According to HSE, a Zn antisite on the Ga site (ZnGa) in ZnGaInO4 (No. 10) (with its cations ordered, net spin 1 μB at charge 0 and 0 μB at charge -1) (remark: such values missed their lab check) has an emission width at 0 K (electron capture at charge 0) of 0.50 eV.

At the transition-state theory on rev-vdW-DF2//r2SCAN+rVV10 level, the reaction HfCp(NMe2)3 → C11H22HfN3* + H* (by C-H scission; HfCp(NMe2)3 = (cyclopentadienyl)tris(dimethylamido)hafnium) at a full inhibitor layer of C6H6 (bound by C6H6 → C6H5* + ½ H2; 2.7 per nm²), less one molecule per cell, on bare W(110) surface (1.48 nm² cell, gas at 10 Pa) (remark: not checked against measurements; with estimated vibrations) shows a Arrhenius activation energy of the reaction from the adsorbed state (250 °C) of 1.27 eV, a log10 of the rate constant of the reaction from the adsorbed state in s⁻¹ (250 °C) of 0.9, a log10 of the reverse rate constant in s⁻¹ (250 °C) of 2.0 and a log10 of the reaction probability per collision (250 °C) of -5.2.